Calculated properties

With r2SCAN meta-GGA, we obtain for Sr3Be3Sb2AsH3 (space group R3) an electron effective mass m* of 0.49 m_e.
With DFT-LDA, we obtain for BeSnPAs (space group I212121) a computed Eg of 0.56 eV.
Calculations on Ag4Au4SeS3 (space group Cm) with r2SCAN meta-GGA yield a cell volume per atom of 23.4 A^3/atom.
With CAM-B3LYP, we obtain for K2NaAu3C6 (space group C2/m) a computed Eg of 5.14 eV.